First-principles data

r2SCAN on HSE06 geometries gives La on Zr's site next to Ti on Zr's site in monoclinic ZrO2 (P21/c) (charge -2, spin 1/2, about C1 symmetry, nucleus: Zr with 7 O at 2.05 to 2.32 Å, 3.55 Å from the atom with the most spin) (remark: not checked against measurements) a quadrupole coupling eQVzz/h of ⁹¹Zr of -30.2 MHz.
r2SCAN on HSE06 geometries gives a Sr_Hf-W_Hf pair in ordered Hf0.5Zr0.5O2 (No. 7) (polar orthorhombic phase, Hf and Zr in alternate (001) planes, charge +1, spin 1/2, about C1 symmetry, nucleus: Zr with 7 O at 2.02 to 2.33 Å, 2.1 Å from the atom with the most spin) (remark: this charge is never the stable one) a quadrupole coupling eQVzz/h of ⁹¹Zr of -18.4 MHz and a net spin on the atom (in its Voronoi cell) of -0.012 electrons.